Simulation summary

When the point defect Cu_{Mg} in ZnMgO2 [Pmc21] (ordered alloy) is calculated with DFT-r2SCAN (remark: the spin is unsure), the no. of unpaired e⁻ (charge +1) is 2, the no. of unpaired e⁻ (charge 0) is 1, the no. of unpaired e⁻ (charge -1) is 0.0, the Cu local moment for q = +1 (PAW sphere) is 0.89 μ_B and the Cu local moment for q = 0 (PAW sphere) is 0.69 μ_B.
We ran DFT-r2SCAN on the point defect Na_{Ti} in rhombohedral TiBaO3 [R3m] and found that its no. of unpaired e⁻ (charge 0) is 1, its no. of unpaired e⁻ (charge -1) is 0.0, its no. of unpaired e⁻ (charge -3) is 0.0 and its Na local moment for q = 0 (PAW sphere) is 0.00 μ_B.